First-principles data

Within r2SCAN ΔSCF on r2SCAN+rVV10 geometries, a surface O atom (bonded to 2 Hf, and to Ta of the adsorbate; 0.3 Å below the adsorbate-free surface's top heavy atom) beside intact adsorbed TaCl5 on bare monoclinic-phase HfO2 (001) substrate (coverage 0.95 per nm²) (remark: its lab check passed, but had no case like this; the surface is metastable, as it has a lower form; at best metastable, as a reacted form is lower) is found to have an O 1s core ionization energy (relative to the vacuum level of the surface with no adsorbate, calibrated using one experimental peak) of 536.55 eV, an O 1s chemical shift referenced to the substrate's own O 1s line of 0.51 eV, an O 1s core-level shift excluding final-state screening, relative to the same line of the substrate of 0.75 eV and a final-state component of the O 1s CLS (referenced to the substrate line) of -0.24 eV.